Calculated properties

According to PBEsol, Zr4PtZn(100) surface (space group C2/m, #12) (10.9 Å film) has a mean distance to the nearest neighbour of 2.774 Å, a distance between the film's outermost nuclei of 8.940 Å and a shortest distance between two atoms of 2.667 Å. At the PBEsol level, praseodymium arsenate(001) surface (space group I4_1/a, #88) (11.5 Å film) shows a mean distance to the nearest neighbour of 1.823 Å, a distance between the film's outermost nuclei of 10.35 Å and a shortest distance between two atoms of 1.691 Å. According to r2SCAN+D3(BJ), an ultrathin sheet of Sn2PtS6 (space group C2/m, #12) (2 layers) has a mean distance to the nearest neighbour of 2.464 Å, a height between the outermost atoms of 8.771 Å and a mean spacing of the layers of 5.780 Å. At the r2SCAN level, Hg4ZnSe2Te3(11-20) surface (space group R3m, #160) (8.9 Å film) shows a mean distance to the nearest neighbour of 2.642 Å, a distance between the film's outermost nuclei of 7.723 Å and a shortest distance between two atoms of 2.425 Å. According to r2SCAN, CaIrGa4(001) surface (space group Pmma, #51) (6.9 Å film) has a mean distance to the nearest neighbour of 2.630 Å, a distance between the film's outermost nuclei of 5.202 Å and a shortest distance between two atoms of 2.420 Å. According to r2SCAN, Fe4Pt3Pd2(001) surface (space group C2/m, #12) (23.0 Å film) has a mean distance to the nearest neighbour of 2.565 Å, a distance between the film's outermost nuclei of 21.76 Å and a shortest distance between two atoms of 2.436 Å. At the PBEsol level, VPd(110) surface (space group P4/mmm, #123) (9.4 Å film) shows a mean distance to the nearest neighbour of 2.566 Å, a distance between the film's outermost nuclei of 7.474 Å and a shortest distance between two atoms of 2.477 Å. At the r2SCAN level, FrAlGe(100) surface (space group P4/nmm, #129) (10.8 Å film) shows a mean distance to the nearest neighbour of 2.935 Å, a distance between the film's outermost nuclei of 9.944 Å and a shortest distance between two atoms of 2.495 Å. At the r2SCAN level, PdZn5(010) surface (space group Amm2, #38) (4.2 Å film) shows a mean distance to the nearest neighbour of 2.564 Å, a distance between the film's outermost nuclei of 2.816 Å and a shortest distance between two atoms of 2.538 Å. At the r2SCAN level, FeCu8(100) surface (space group I4/mmm, #139) (7.6 Å film) (remark: not the ground state) shows a mean distance to the nearest neighbour of 2.478 Å, a distance between the film's outermost nuclei of 6.245 Å and a shortest distance between two atoms of 2.463 Å. At the PBEsol level, a (110) film of VFeGa (about 10 Å thick, with Zn for the outermost Ga) shows a mean distance to the nearest neighbour of 2.334 Å, a height between the outermost atoms of 8.566 Å and a distance from a replaced site to the nearest atom of the rest of the film of 2.572 Å. At the r2SCAN level, BZrN2Cl(100) surface (space group I-4m2, #119) (5.9 Å film) shows a mean distance to the nearest neighbour of 1.743 Å, a distance between the film's outermost nuclei of 4.862 Å and a shortest distance between two atoms of 1.293 Å.